First-principles data

formula & symmetry & system & method & remark & result & experiment \\
\hline
Cs$_2$CaCd$_2$S$_4$ (0 1 0) & C2/m & 6.3 Å thick & MS1 & doubtful: the cell's symmetry or starting geometry may have kept it from a lower structure & electron affinity 2.20 eV & - \\
Mo2SSe2Te & - & O substituting for S in a sheet, 1 in 6 & r²SCAN & - & substitution energy E$_{sub}$ -1.11 eV & - \\
6H-BaRuO$_3$ & P6$_3$/mmc & oxygen-site selenium (Se$_{O}$) (site 2 of 2), 1-in-18 replacement & SevenNet-0 (machine-learned potential) & - & substitution energy E$_{sub}$ 2.94 eV & - \\
BaSrPBr & R3m & neutral phosphorus vacancy (V$_{P}$), calculated in a cell of 28 atoms & PBEsol+D3 & doubtful & total spin moment per cell 0.000 μ_B; maximum atom-resolved spin moment 0.000 μ_B & - \\
MoGeO$_4$ & I4$_1$md & - & PBEsol & doubtful: differences from other cells or methods may come from unequal k-meshes, smearings or other settings & maximum atom-resolved spin moment 0.955 μ_B & - \\
InTe & I4/mcm & - & HSE06 & - & computed E$_{LUMO}$ − E$_{HOMO}$ 0.000 eV & - \\
GeTe$_2$ (1 1 0) & I$\bar{4}$2d & 6.2 Å thick & PBEsol & - & mean NN distance 2.671 Å; slab thickness d between the centres of the outermost atoms 4.077 Å; shortest interatomic distance 2.612 Å & - \\
LiAg$_2$SbS$_4$ & I$\bar{4}$ & neutral silver-on-antimony antisite defect (Ag$_{Sb}$), pure-element reservoirs, 32-atom supercell & PBEsol & - & defect formation energy 2.86 eV & - \\
Sr2Ir2Sn & C2/c & (010) surface, 9.1 Å film & r²SCAN+SOC & - & electronic DOS in a window of about ±0.2 eV centered on the Fermi energy 0.540 states/eV per atom & - \\
LaZrGe & I4/mmm & Sn substituting for Ge, 1 in 10 & r²SCAN & - & electronic DOS in a window of about ±0.4 eV centered on the Fermi energy 1.195 states/eV per atom & - \\
CrN & I4/mmm & - & HSE06 & - & electronic DOS in a window of about ±0.4 eV centered on the Fermi energy 0.001 states/eV per atom; maximum atom-resolved spin moment 2.540 μ_B & CrN (NaCl type): ordered moment = 2.4 μB (for Cr, low temperature, neutron diffraction) \\
HfAuIn (11$\bar{2}$0) & P$\bar{6}$m2 & 4.7 Å thick & BEEF-vdW & - & work function Φ 4.60 eV & - \\